At the DFT-r2SCAN level, 119Sn Mössbauer spectroscopy of Pd$_{6}$SnTeS in I4mm shows an isomeric shift of Sn referred to CaSnO$_{3}$ or SnO$_{2}$ of 1.58 mm/s, a quadrupolar splitting for Sn of 0.25 mm/s, a principal EFG component V$_{zz}$ at the Sn site of -3.00 ×10²¹ V/m² and a Sn quadrupolar asymmetry parameter η$_{Q}$ of 0.00.